Computed values

| compound | symmetry | method | remark | result |
|---|---|---|---|---|
| 1L-PbI2/Rh(110) | - | r2SCAN+rVV10 with HSE06 band edges | the sheet didn't stay whole; this method failed a lab check: a barrier's change between two contacts, against spectra | Φ_Bn 0.813 eV |
| Sn2NpNa3Se6 | C2/m | r2SCAN+rVV10 | - | formation energy relative to the convex hull 22 meV per atom |